| crystal | symmetry | case | theory | result |
|---|---|---|---|---|
| La2AgPO2 | P3m1, no. 156 | - | DFT-r2SCAN | total magnetic moment per atom 0.00 Bohr magnetons per atom |
| Pd2GaSb | P21/c, no. 14 | - | DFT-r2SCAN | elongation ratio of the Wulff shape 1.14; flatness of the equilibrium crystal habit 1.18; percentage of total facet area from the dominant form in the equilibrium morphology 23 %; average surface energy γ_avg of the Wulff particle 0.88 J/m²; E_form (5 nm NP) -0.384 eV/atom; sphericity Ψ of the equilibrium particle shape 0.94 |
| lanthanum nickel carbide (LaNiC2) | Amm2, no. 38 | (102)-oriented surface, no spin | DFT-r2SCAN | E_surf 1.22 J/m² |
| Cs12Br13 | C2/m, no. 12 | - | r²SCAN+rVV10, with faces that a learned potential relaxed and DFT didn't | nanoparticle formation energy ΔE_f at a size of 5 nm, using slab models relaxed only with a machine-learned interatomic potential -1.907 eV/atom |
| RbKSi4O9 | R3 | - | DFT-r2SCAN | crystal density 2.42 g/cm^3; decomposition energy (negative if stable) 32 meV/atom; atomization energy per atom 5.86 eV/atom |
| Sc2WO6 | P321, no. 150 | - | DFT-r2SCAN | crystal density 5.84 g/cm^3; decomposition energy (negative if stable) -13 meV/atom; atomization energy per atom 6.87 eV/atom |
| YRh3O6 | P212121, no. 19 | - | DFT-r2SCAN | G 78 GPa; modulus of elasticity in tension 207 GPa |
| Sc3Ni7B2 | Cmmm | - | DFT-r2SCAN | E_f -0.49 eV/atom |
| La4Os12Ir3As49 | R-3 | - | DFT-r2SCAN | V/N 18.7 A^3/atom |
| Nd2ThPt2 | R-3 | - | DFT-r2SCAN | V/N 26.6 A^3/atom |
| NaLiTlMgSbSe4 | R3m, no. 160 | (10-17)-oriented surface | DFT-r2SCAN | E_surf 0.27 J/m² |
| LiBa2BiTe | P63/mmc | - | r²SCAN+rVV10 | crystal density 5.53 g/cm^3; decomposition energy (negative if stable) 2 meV/atom; atomization energy per atom 3.69 eV/atom |
| Cs2LiPO4 | Pnma, no. 62 | - | DFT-r2SCAN | average surface energy γ_avg of the Wulff particle 0.23 J/m²; percentage of total facet area from the dominant form in the equilibrium morphology 54 %; flatness of the equilibrium crystal habit 2.06; elongation ratio of the Wulff shape 1.14; sphericity Ψ of the equilibrium particle shape 0.77; E_form (5 nm NP) -2.404 eV/atom |
| TlTiTaO6 | P21/c, no. 14 | - | r²SCAN+U | V/N 12.0 A^3/atom |
| Mg4NbRh4Ga | Cmmm, no. 65 | - | DFT-r2SCAN | bulk elastic modulus 98 GPa |
| Mg2Ir5BeB2 | P4/mbm, no. 127 | - | DFT-r2SCAN | G 115 GPa; modulus of elasticity in tension 297 GPa |
| LiCdTeCl | I212121, no. 24 | - | r²SCAN+rVV10 | G 9 GPa; modulus of elasticity in tension 23 GPa |
| Ba4Hf3Nb4O15 | P4/mmm, no. 123 | (001)-oriented surface | DFT-r2SCAN | E_surf 1.11 J/m² |
| Au2SiS3 | C222, no. 21 | - | r²SCAN+rVV10 | G 12 GPa; modulus of elasticity in tension 31 GPa |
| MgWN2 | R3m | (11-20) surface | DFT-r2SCAN | valence band maximum below the vacuum level 4.06 eV |
| Li2ZnMo2O8 | R3 | - | r²SCAN+U | crystal density 3.37 g/cm^3; decomposition energy (negative if stable) 42 meV/atom |
| K3LiSi4 | P213 | - | the study of doping limits (r²SCAN+rVV10, against HSE06's band edges) | p-type doping limit relative to the valence band maximum 1.06 eV; n-type pinning energy below the CBM 0.49 eV; lower of the two doping limits, each measured into the gap from its band edge 0.49 eV |
| K2ZnZrSe3S | Cm, no. 8 | - | r²SCAN+rVV10 | E_f -1.42 eV/atom |
| Pd3As | I-4, no. 82 | (110)-oriented surface | DFT-r2SCAN | E_ad (intact H2, r2SCAN) -0.20 eV |
| Ti2BeN | Cmcm, no. 63 | - | DFT-PBEsol | total magnetic moment per atom 0.00 Bohr magnetons per atom |
| FeCoBe2 | I4/mmm, no. 139 | (100)-oriented surface | DFT-r2SCAN | E_surf 2.52 J/m² |
| TlGeAsO6 | P-31c, no. 163 | - | DFT-HSE06 | calculated minimum direct energy gap 2.59 eV; calculated SOC-corrected band gap 2.50 eV |
| Ca4(CN2)N2 | P2/m, no. 10 | - | DFT-HSE06 | E_f -0.81 eV/atom |
| ThB2O5 | P21/c, no. 14 | - | PBE0 | E_f -3.08 eV/atom |
| LiAlMo2N4 | Pnnm, no. 58 | H interstitial (H_i) | DFT-r2SCAN | change in cell volume induced by one extra hydrogen atom 2.7 Å3; total magnetic moment of the cell with one extra H atom relative to the pristine cell 0.00 Bohr magnetons |
| AcTe2 | P21/c, no. 14 | (100)-oriented surface | r²SCAN+rVV10 | valence band maximum below the vacuum level 4.78 eV |
| CaSc22TcSe24S24 | P1, no. 1 | - | DFT-r2SCAN | E_f -1.63 eV/atom |